Simulation summary

| Formula | Space group | Case | Functional | Remark | Result |
|---|---|---|---|---|---|
| Si3C | P-4m2 | -0.8% biaxial strain in the (001) plane | r²SCAN | - | average DOS within approximately ±0.2 eV of the Fermi level 0.103 states/eV per atom; orientationally averaged unscreened plasma frequency 1.547 eV; ħω_p,ab 1.669 eV; unscreened plasma frequency along c 1.269 eV; orientation-averaged ρλ product 90.03 10⁻¹⁶ Ω m²; product of resistivity and electron mean free path in the ab plane 79.68 10⁻¹⁶ Ω m² |
| Ba2CoGa | R3m | +1% uniaxial strain along [11-20] | r²SCAN | - | average DOS within approximately ±0.2 eV of the Fermi level 1.190 states/eV per atom; strain energy per atom 0.085 meV per atom; longitudinal stress in uniaxial tension (+) or compression (−) 0.109 GPa |
| yttrium oxyselenide | P3̄m1 | -3% uniaxial strain along [11-20] | PBEsol | without LO-TO splitting | ω_max(Γ) 456 cm-1 |
| VMn₃ | Pm3̄m | - | r²SCAN | - | formation energy per atom 0.4 eV/atom |
| Ba₂RuZnO₆ | Fm3̄m | +2% uniaxial strain along [111] | HSE06 | not the ground state; doubtful: the cells may be in different spin or electronic states, so their differences needn't come from the stated change | largest local spin magnetic moment μ_spin 1.272 Bohr magnetons; longitudinal stress in uniaxial tension (+) or compression (−) 3.538 GPa |
| Si₂SeO₃ | C2 | - | r²SCAN | - | m_e* 0.44 m0 |
| PdNi₂Ga | P4/mmm | - | AM05 | - | theoretical bandgap 0.0 eV |
| InTlBi₂ | I4̄2d | - | r²SCAN | - | lowest Γ-point phonon frequency excluding acoustic modes (imaginary reported as negative) 10.14 cm-1 |
| MgAsPN4 | Cc | - | r²SCAN | - | density 3.543 g/cm3; average nearest-neighbor distance 1.729 Å; length of lattice vector a 7.112 Å; unit-cell edge length b 12.59 Å; length of lattice vector c 5.217 Å; β angle of the conventional unit cell 131.7 deg |
| B19 MoIr | Pmma | +2% biaxial strain in the (001) plane, other dimensions held | r²SCAN | - | average DOS within approximately ±0.2 eV of the Fermi level 0.677 states/eV per atom; ⟨v_F⟩ 5.731 10⁵ m/s; strain energy per atom 28.57 meV per atom; average in-plane stress (σ_xx + σ_yy)/2 (tensile > 0) 14.60 GPa |
| Hg₃ZnSTe₃ | R3m | +1.2% biaxial strain in the (11-20) plane | r²SCAN | - | length of lattice vector c 11.01 Å; density 7.129 g/cm3; average nearest-neighbor distance 2.596 Å; shortest S–neighbor distance in the first coordination shell 2.335 Å; maximum distance from S to its first-shell neighbors 2.711 Å; lattice strain perpendicular to the (112̄0) planes -1.138 % |
| ZrNbC2 | R3m | - | MS2 | - | average DOS within approximately ±0.2 eV of the Fermi level 0.529 states/eV per atom; ⟨v_F⟩ 2.919 10⁵ m/s |
| ZnHg₃Se₄ | Cm | - | AM05+U | doubtful: it includes the strain energy of another functional's geometry | energy of mixing ΔE_mix (reference states: ZnSe and HgSe, both in space group P63mc) 21.26 meV per atom |
| Cd₄HgSSe₄ | R3m | +1.6% biaxial strain in the (0001) plane | DD-r2SCANH | - | theoretical bandgap 1.1 eV |
| BeHg3Te4 | P-43m | - | PET-OMat-S (machine-learned potential) | - | volume per atom 33 Å³ per atom |
| NbVB8 | C2/m | - | CHGNet 0.3.0 (machine-learned potential) | - | volume per atom 8 Å³ per atom |
| scandium digermanide | Cmcm | +3.6% uniaxial strain along [001] | PET-OMAD-S (machine-learned potential) | - | lowest Γ-point phonon frequency excluding acoustic modes (imaginary reported as negative) 77.31 cm-1 |
| MgZn₂S₃ | P3m1 | - | r²SCAN | - | density 3.388 g/cm3; average nearest-neighbor distance 2.348 Å; length of lattice vector a 3.868 Å; length of lattice vector c 9.505 Å; mean bond length between the S site and its 4 nearest neighbours 2.371 Å |
| IrPt₃Si₈ | Pm3̄m | - | LDA | - | volume per atom 15 Å³ per atom |
| InMoO₄F | C2/m | -3% uniaxial strain along [001] | r²SCAN | without LO-TO splitting | ω_max(Γ) 994 cm-1 |
| In₄Sn₄BiSb₃ | P4̄3m | - | r²SCAN | - | maximum zone-centre phonon frequency ω_max of the modelled cell 102.9 cm-1 |
| NaIF₆ | R3̄ | - | DD-RSH-CAM | - | theoretical bandgap 7.3 eV |
| CsNaPH | P3m1 | - | QSGW | - | theoretical E_g^dir 3.088 eV |
| KPbTlBr6 | P312 | - | PBEsol | - | bulk modulus 11 GPa |
| GaAl₂B₂Sb₅ | Imm2 | - | PET-OMAD-S (machine-learned potential) | - | Voigt–Reuss–Hill shear modulus 34.21 GPa; Hill Young's modulus E_H 87.40 GPa; VRH Poisson's ratio 0.278; Vickers hardness predicted by an empirical model 5.165 GPa; longitudinal acoustic velocity (polycrystalline average) 4.617 km s⁻¹; transverse wave speed c_T in a polycrystalline solid 2.562 km s⁻¹ |
| Cd₅S₄Se | I4̄ | - | DSH | - | theoretical E_g^dir 2.444 eV |
| Hf2Pd3Ag | P4mm | +1% uniaxial strain along [001], other dimensions held | PBEsol+SOC | - | average DOS within approximately ±0.2 eV of the Fermi level 0.379 states/eV per atom |
| BaSrAu₂P₂ | Imm2 | - | PBEsol | - | density 7.957 g/cm3; average nearest-neighbor distance 2.753 Å; length of lattice vector a 4.323 Å; unit-cell edge length b 17.51 Å; length of lattice vector c 7.510 Å; mean bond length between the Ba site and its 12 nearest neighbours 3.334 Å |
| Ge6SiC | R3m | +0.5% uniaxial strain along [0001] | r²SCAN | without LO-TO splitting | ω_max(Γ) 734 cm-1 |
| RbKPdBr₃Cl | Pm | - | MS2 | doubtful: it includes the strain energy of another functional's geometry | formation energy per atom -1.4 eV/atom |
| Zn4Mg2Se4TeS | Cm | - | LDA | - | m_e* 0.12 m0 |
| BSi₂Bi | I4̄2d | - | PBEsol | - | bulk modulus 88 GPa |